First-principles data

## In-Ga-Zn oxide (amorphous, 2:1:1 metal atomic ratio), O atom (bonded to 1 In, 1 Ga and 2 Zn at 1.92 to 2.11 Å), defect-free, quenched sample 1
LAK on r2SCAN geometries results
remark: such values missed their lab check; a learned potential made the glass
C_Q(¹⁷O): 2.68 MHz

## zinc-blende InP (F-43m), Au on In's site, neutral, 2 unpaired electrons
r2SCAN + T-matrix and Boltzmann transport results
remark: this method missed its lab check; leaves out scattering by the defect's spin or reorientation; sensitive to a small gap between the defect's levels
k_L (300 K, defect conc. 1e17 cm⁻³): 63.2 W m-1 K-1
κ_lat(300 K) at a defect concentration of 1×10¹⁸ cm⁻³: 56.0 W m-1 K-1
k_L (300 K, defect conc. 1e19 cm⁻³): 34.0 W m-1 K-1
300 K lattice thermal conductivity at a defect density of 1E20 cm-3: 12.8 W m-1 K-1

## the gas-phase dissociation TiCl2(NH2) → TiCl2 + NH2
ωB97M-V//ωB97X-D3(BJ) results
remark: not checked against measurements
bond cleavage energy at 0 K: 3.79 eV

## fluorinated (111) facet of bixbyite In2O3 carrying 10.1 F per square nanometre, etch step *InF4 + *O + HF(g) + HF(g) → *InF4-F + *O-H + HF(g) (HF splitting its H-F bond over InF4 and O, with a second HF as the proton's relay), 1.78 nm² cell
HSE06-D3(BJ)//r2SCAN+rVV10 results
remark: not checked against measurements; a barrierless path may exist; a higher saddle may lie on the way; other bonds change too; the saddle covers only a later part of the step; the saddle may be that of another motion; the surface has many forms, and lower ones may exist
activation barrier relative to the adsorbed state: 0.62 eV
overall activation barrier including product desorption (maximum energy increase from any state to a subsequent one): 1.17 eV

## Al2BaSi2 (No. 63), r2SCAN structure, axes a < c < b
r2SCAN + Boltzmann transport with a constant relaxation time results
remark: this method missed its lab check on Hall coefficients for a constant mean free path
ordinary Hall coefficient for B ∥ a and ω_cτ ≪ 1 at 295 K (R_H < 0 for electrons): 11.0 ×10⁻¹⁰ m³/C
low-field ordinary Hall constant at 295 K for a field applied along the b direction (positive if hole-like): -22.0 ×10⁻¹⁰ m³/C
ordinary weak-field Hall coefficient at 295 K with the field along the c axis (negative for electron-like carriers): -0.898 ×10⁻¹⁰ m³/C
ordinary Hall effect (OHE) coefficient averaged over orientations at 295 K (weak field, negative for electrons): -3.99 ×10⁻¹⁰ m³/C

## regular C-C bond near the SiO2/4H-SiC interface (polar faces, model 4), 1.1 Å into the 4H-SiC from interface 1, the Si face, (0001), of 4H-SiC against SiO2
DFT (r2SCAN) results
remark: one site in one model; shallow levels aren't counted
stable charge state q for all Fermi levels in the 4H-SiC gap: 0.00 e

## gaseous SiH2F2, name: difluorosilane
ωB97X-D3(BJ) results
silicon–hydrogen distance (centre to ligand): 1.472 Å
silicon–fluorine distance (centre to ligand): 1.591 Å
F–Si–F valence angle: 108 °
smallest ∠(F–Si–H): 108 °
maximum F-Si-H angle: 109 °
H–Si–H valence angle: 115 °

## H-terminated Ge(110) (apart from the reaction site), loss peak (mostly the Ge-H stretch of GeH bonded to three Ge) in the infrared difference spectrum (after less before, reacting groups only, field normal to the surface, 20 cm-1 line width) of the step GeH3* → GeH* + H2(g) (at two bonded surface atoms (Ge-GeH3 and Ge-H)), 1.4 nm² cell
r2SCAN+rVV10 results
remark: not checked against measurements; this method's intensities are noisy on Si and Ge, and weak ones by twofold or more; the product may have lower forms
IR intensity loss per cell (equivalent single line of the same peak height): 25 km/mol